{"compound": "GaIn₂P₂As", "space_group": "P3m1, No. 156", "system": "Zn_Ga, 1 of 4 replaced", "method": "LDA", "a [Å]": 4.054, "cell parameter along the c axis [Å]": 9.988, "mean dopant–neighbour distance over the 4 closest atoms [Å]": 2.407, "volume change per atom [%]": -0.427}
{"compound": "C", "space_group": "R3̄m, No. 166", "system": "two-dimensional crystal, 5-layer slab", "method": "r2SCAN", "remark": "doubtful", "vacuum work function [eV]": 4.3, "measured": "C (graphene): work function 4.5 eV (monolayer, neutral graphene)"}
{"compound": "L10 NiCu", "system": "(110) slab, thickness t = 7.0 Å", "method": "WC", "average DOS within approximately ±0.2 eV of the Fermi level [states/eV per atom]": 1.691}
{"compound": "aluminum nitride AlN", "space_group": "Fm3̄m, No. 225", "system": "(001) slab, thickness t = 10.1 Å", "method": "r2SCAN", "CBM depth below vacuum [eV]": 1.1, "measured": "AlN (wurtzite, P63mc): electron affinity 1.9 eV (298 K)"}
{"compound": "Mg₃SSeTe", "space_group": "Imm2, No. 44", "method": "HSE06", "calculated band gap Eg [eV]": 2.8}
{"compound": "titanium molybdenum nitride TiMoN₂", "space_group": "P6₃/mmc, No. 194", "system": "Ti_Mo (q = 0), supercell size: 32 atoms", "method": "PBEsol", "average nearest-neighbor outward relaxation at the defect site [Å]": -0.010, "largest displacement magnitude among host-lattice atoms [Å]": 0.017}
{"compound": "yttrium aluminum silicide YAlSi", "space_group": "Cmcm, No. 63", "method": "PBE", "remark": "doubtful: it includes the strain energy of another functional's geometry", "formation energy [eV per atom]": -0.6}
{"compound": "HfZrTi2O8", "space_group": "P2", "method": "PBE", "mean separation ⟨d⟩ between zirconium and its 6 closest neighbors [Å]": 2.111, "mean separation ⟨d⟩ between hafnium and its 6 closest neighbors [Å]": 2.091}
{"compound": "AlIn2GaSe4", "system": "sheet", "method": "AM05", "remark": "doubtful: it includes the strain energy of another functional's geometry", "E_mix (reference: In₃GaSe₄ and Al₃GaSe₄ sheets of the same type) [meV/atom]": -3.759}
{"compound": "4H-SnS2", "space_group": "P63mc", "system": "sheet, 4 layers", "method": "PBE+D3(BJ)", "electron band mass [m_e]": 0.36}
{"compound": "2H-GaS", "system": "two-dimensional crystal, 3-layer slab", "method": "PBE+D3(BJ)", "electron band mass [m_e]": 0.50}
{"compound": "ScRuP", "space_group": "P-62m", "method": "PBEsol", "a [Å]": 6.484, "cell parameter along the c axis [Å]": 3.593}
{"compound": "BiSbTe₃", "space_group": "P2₁/m, No. 11", "method": "LDA", "remark": "doubtful: it includes the strain energy of another functional's geometry", "formation energy [eV per atom]": -0.2}
{"compound": "CrSi2", "space_group": "I4/mmm", "system": "(110) surface, 13.1 Å film", "method": "r2SCAN", "remark": "doubtful: it includes the strain energy of another functional's geometry", "surface formation energy [J/m²]": 2.2}
{"compound": "WSeTe", "space_group": "P63mc", "system": "sheet, 2 layers", "method": "HSE03", "remark": "doubtful: the step to a band edge, which was taken from another method's bands, may not hold here", "CBM depth below vacuum [eV]": 3.2}
{"compound": "anatase HfO₂", "system": "(001) slab, thickness t = 7.8 Å", "method": "PBEsol", "mean nearest-neighbour (NN) spacing [Å]": 2.049, "film thickness t from the outermost nuclear positions [Å]": 6.210, "minimum distance between any two atoms [Å]": 2.042}
{"compound": "P4Te3", "space_group": "R-3m", "system": "neutral Te-on-P antisite (3-fold site), 28-atom cell, Te-rich", "method": "PBE+D3(BJ)", "formation energy [eV]": 0.4}
{"compound": "Ga3AsBi2", "space_group": "Imm2", "system": "(010) surface, 6.5 Å film", "method": "PBE", "remark": "doubtful: it includes the strain energy of another functional's geometry", "surface formation energy [J/m²]": 0.3}
{"compound": "Mg-La-Ga compound MgLaGa", "space_group": "P31m, No. 157", "system": "Li_Mg, 1 of 9 replaced", "method": "r2SCAN+rVV10", "average DOS within approximately ±0.4 eV of the Fermi level [states/eV per atom]": 0.423}
{"compound": "TaGeSi", "space_group": "C2, No. 5", "method": "PBEsol", "formation energy [eV per atom]": -0.4}
{"compound": "magnesium tin oxide MgSn₃O₄", "space_group": "Pmm2, No. 25", "method": "HSE06", "calculated lowest direct bandgap [eV]": 2.457}
{"compound": "GaAl2PAs2", "space_group": "P3m1", "method": "HSE06@PBE", "calculated largest gap near EF [eV]": 1.942, "calculated energy separation between the highest filled and lowest empty states [eV]": 1.942}
{"compound": "tantalum niobium nitride TaNbN₂", "space_group": "P6̄m2, No. 187", "system": "(112̄0) slab, thickness t = 4.5 Å", "method": "PET-OMat-S (machine-learned potential)", "surface formation energy [J/m²]": 2.2}
{"compound": "Ge₃Sn₂SiN₈", "space_group": "C2, No. 5", "method": "PBE", "ΔE_mix vs. C2 Ge₃Si₃N₈ and C2 Ge₃Sn₃N₈ [meV/atom]": 2.223}